Compound, Case, Theory, Remark, ¹⁷O NMR quadrupolar coupling parameter C_Q [MHz], η (EFG)
amorphous InGaZnO4 of low density (4.75 g/cm³), "O atom (bonded to 1 In, 2 Ga and 1 Zn; to 1 In and 2 Ga without the defect; 3.13 Å from the defect) at interstitial H (charge +1; as a hydroxyl; nearest metals Ga at 2.2 Å, Zn at 2.3 Å, Zn at 2.4 Å, In at 3.1 Å and Ga at 3.1 Å)", DFT (r2SCAN), such values missed their lab check; a learned potential made the glass; includes a lasting rearrangement of the glass, -3.44, 0.68